According to DD-r2SCANH with spin-orbit coupling, thortveitite-type Ca2As2O7 has a calculated band gap of 7.76 eV.
At the PBEsol level, hexagonal Bi5MgLa3 (space group P6_3/mcm) shows a rigidity modulus of 18 GPa and a Young's modulus of 49 GPa.
According to a fit to the RPA's screening (on r2SCAN's bands), AgZnGaSe3 (space group I-42d) has a reciprocal screening length of 1.21 Å⁻¹.
At the r2SCAN level, the (0001) surface of alpha-K2CO3 shows a specific surface energy of 0.29 J m-2.
According to HSE06 with spin-orbit coupling where it matters, at 300 K, trigonal CaAs2O6 (space group P-31m) has an electron density-of-states effective mass (HSE06) of 0.47 m0.
At the r2SCAN+rVV10 level, rankinite (Ca3Si2O7) shows an incompressibility of 97 GPa.
At the HSE06 level, orthorhombic Sb2TeS5 (space group Pmmn) shows a calculated E_g (direct) of 0.89 eV.
According to r2SCAN+rVV10, the (110) surface of chalcopyrite GaAgSe2 (space group I-42d) has an E_vac − E_VBM of 5.94 eV.
At the r2SCAN+rVV10 level, orthorhombic PdI2O6 (space group Pbca) shows a crystal density of 5.85 g/cc, a signed distance to the hull of all other phases (positive above) of 7 meV atom⁻¹ and an energy of cohesion of 3.07 eV atom⁻¹.
According to r2SCAN+D4, Ge2TeSe (space group Pmc21) has a crystal density of 5.53 g/cc and a signed distance to the hull of all other phases (positive above) of 49 meV atom⁻¹.
At the HSE06 level, Ag2Ga2TeSe3 (space group C2) shows a calculated band gap of 1.36 eV.
At the HSE06 level, tetragonal BiAl23In8P32 (space group P-42m) (carriers: holes) shows a smallest principal hole effective mass (HSE06) of 0.85 m0, a largest eigenvalue of the HSE06 hole effective mass tensor of 1.84 m0, an assured hole density-of-states effective mass (HSE06) of 1.25 m0, a p-type Fermi surface complexity factor calculated with the HSE06 hybrid functional of 1.4, an assured hole complexity factor calculated with the HSE06 hybrid functional of 1.1 and a minimum same-k energy spacing between the topmost valence band and the next near the valence band maximum in HSE06 of 1.19 eV.